Li5Sr2Al5 (P-6m2), spin-orbit: if heavy by DFT-r2SCAN → r2SCAN logarithmically averaged phonon energy ħω_log, with the spin-orbit coupling correction if any 18.8 meV, λ × mean-squared phonon energy from r2SCAN (SOC correction included, if any) 169 meV²
Sc3SiSe2 (Immm), spin-orbit: if heavy by DFT-r2SCAN → r2SCAN logarithmically averaged phonon energy ħω_log, with the spin-orbit coupling correction if any 22.8 meV, λ × mean-squared phonon energy from r2SCAN (SOC correction included, if any) 149 meV²
Sr2CuGa (Amm2), spin-orbit: if heavy by DFT-r2SCAN → r2SCAN logarithmically averaged phonon energy ħω_log, with the spin-orbit coupling correction if any 8.9 meV, r2SCAN London penetration depth λ_L in the clean limit, including any SOC correction 68 nm, coherence length ξ of the defect-free superconductor from r2SCAN, with any correction for spin-orbit interaction 1083 nm, λ × mean-squared phonon energy from r2SCAN (SOC correction included, if any) 57 meV², thermodynamic critical field H_c at 0 K 3 mT
hcp Cd, spin-orbit: if heavy by DFT-r2SCAN → r2SCAN logarithmically averaged phonon energy ħω_log, with the spin-orbit coupling correction if any 3.6 meV, r2SCAN London penetration depth λ_L in the clean limit, including any SOC correction 35 nm, coherence length ξ of the defect-free superconductor from r2SCAN, with any correction for spin-orbit interaction 423 nm, spread of the SC gap Δ(k) over the FS (r2SCAN, incl. any SOC correction) 70 %, λ × mean-squared phonon energy from r2SCAN (SOC correction included, if any) 31 meV²